Computed values

HSE06 hybrid DFT gives the (100) surface of CaCoSi in P4/nmm (5.8 Å film) a calculated energy gap of 0.0 eV.